Q: What does optB88-vdW//rev-vdW-DF2 give for CH4* formation via H* + Pt(CH3)* → CH4* + Pt* on silicon-terminated PtSi(011) (axis convention b < a < c) (remark: the same calculation in rev-vdW-DF2 missed its lab check; the saddle is only one stage's, and another may be higher; DFT didn't follow the whole path)?
A: The activation barrier from the separately adsorbed reactants is 0.91 eV.

Task: estimate the rev-vdW-DF2 result for the surface reaction MoO(OH)Br2* + H* ⟶ MoOBr2* + H2O* on the Mo(110) slab (remark: this method missed its lab check; only an estimate, as no saddle converged; further bonds break past the saddle; the top lies below the separated reactants or products).
Answer: activation barrier from the separately adsorbed reactants 1.30 eV

Q: What does optB88-vdW//rev-vdW-DF2 give for the reaction Al(CH3)2Cl* + TiF4* → Al(CH3)2ClF* + TiF3* on Al-terminated Al3Ti(110) (remark: the same calculation in rev-vdW-DF2 missed its lab check; an adsorbate has partly split; only an estimate, as no saddle converged)?
A: The activation barrier from the separately adsorbed reactants is 1.00 eV.

Q: What does r²SCAN+rVV10//rev-vdW-DF2 give for the reaction Ta((CH3)3CN)(N(CH3)2)3* + H* → Ta((CH3)3CN)(N(CH3)2)2* + HN(CH3)2* on Si-terminated TaSi2(10-12) (remark: the same calculation in rev-vdW-DF2 missed its lab check; the saddle is only one stage's, and another may be higher; DFT didn't follow the whole path)?
A: The activation barrier from the separately adsorbed reactants is 1.51 eV.

Task: estimate the optB88-vdW//rev-vdW-DF2 result for the surface reaction H2O* + Cl* ⟶ HCl* + OH* on the Ir(111) slab (remark: the same calculation in rev-vdW-DF2 missed its lab check).
Answer: activation barrier from the separately adsorbed reactants 1.40 eV

Task: estimate the optB88-vdW//rev-vdW-DF2 result for the reaction Al(CH3CH(CH2)CH3)3Cl* + Ti(CH3)Cl2* → Al(CH3CH(CH2)CH3)2Cl* + Ti(CH3CH(CH2)CH3)(CH3)Cl2* on Al-terminated γ-TiAl(110) (remark: the same calculation in rev-vdW-DF2 missed its lab check).
Answer: activation barrier from the separately adsorbed reactants 0.88 eV

Q: What does RPBE//rev-vdW-DF2 give for the surface reaction NH3_ads + O_ads → NH2_ads + OH_ads on Si-terminated C54-TiSi2(111)?
A: The activation barrier from the separately adsorbed reactants is 0.62 eV.

Task: estimate the optB88-vdW//rev-vdW-DF2 result for the reaction MoCp2* + H* → Mo(Cp)* + CpH* on Si-terminated Mo3Si(110) (remark: the same calculation in rev-vdW-DF2 missed its lab check; the saddle is only one stage's, and another may be higher; DFT didn't follow the whole path).
Answer: activation barrier from the separately adsorbed reactants 0.58 eV